Computed values

aminated m-HfO₂(001) with 3.8 bridging NH₂/nm² and 3.8 bridging OH/nm², RuO4 adsorbed, 1.06 nm² periodic slab model by transition-state theory on optB88-vdW//r²SCAN+rVV10 (remark: not checked against measurements; includes a rearrangement of the surface; the slab has a lower form) -> Arrhenius activation energy of molecular desorption (250 °C) 0.76 eV, log10 of the rate constant of molecular desorption in s⁻¹ (150 °C) 8.2, log10 of the rate constant of molecular desorption in s⁻¹ (250 °C) 9.9, log10 of the rate constant of molecular desorption in s⁻¹ (350 °C) 11.1, log10 of the rate constant of molecular desorption in s⁻¹ (450 °C) 11.9